Computed values

Crystal	Case	Functional	Remark	Harmonic frequency [cm-1]
amorphous SiO₂ surface carrying 4.1 × 10¹⁴ OH/cm²	band of the O-H stretch of hydrogen-bonded OH bonded to Si (the 3rd highest in wavenumber of 3 such; one mode per cell) at the reacting site after the step O-H* + SiMe3(NEt2) → O-SiMe2(NEt2)* + CH4, 1.5 nm² cell	rev-vdW-DF2	such values missed their lab check in r2SCAN+rVV10; one small patch, and a learned potential made the glass; the product may have lower forms	2609